Simulation summary

According to PBEsol, Y3Tl3ZrTe8 (R-3m) has a lowest zone-center optical phonon frequency (negative if imaginary) of 26.81 cm-1.
At the PET-OMAD-S (machine-learned potential) level, HgCd2S2Se (I-4m2) (remark: without LO-TO splitting) shows a maximum zone-center phonon frequency (no LO-TO splitting) of 270 cm-1.
At the r2SCAN level, Ta3Si (I4/mmm) (remark: doubtful) shows an average vF of 3.345 10⁵ m/s.
At the r2SCAN level, BaAg4As2 (R-3m) (remark: without LO-TO splitting) shows a maximum zone-center phonon frequency (no LO-TO splitting) of 161 cm-1.
According to PET-MAD-S 1.6 (machine-learned potential), AgCuCdSnSeS3 (P1) (-1.5% biaxial strain in the (010) plane) has a cell volume per atom of 23.3 Å^3/atom.
At the PBEsol level, PtNi2Si2 (P4/mbm) shows a lowest zone-center optical phonon frequency (negative if imaginary) of 21.58 cm-1, an e-ph resistivity at room temperature (I ∥ ab) of 27.48 μΩ-cm, a c-axis electron-phonon resistivity at room temperature of 34.80 μΩ-cm, a λe-ph of 0.192 and an electron mean free path (EMFP) at room temperature of 13.25 nm.
At the PET-MAD-S 1.6 (machine-learned potential) level, In2GaAlSb3As (P1) (remark: without LO-TO splitting) shows a maximum zone-center phonon frequency (no LO-TO splitting) of 324 cm-1.
According to HSEsol, Y3Zn2Ga (P4/mmm) has a near-Fermi-level density of states (DOS, window half-width ≈ 0.2 eV) of 0.578 states/eV per atom.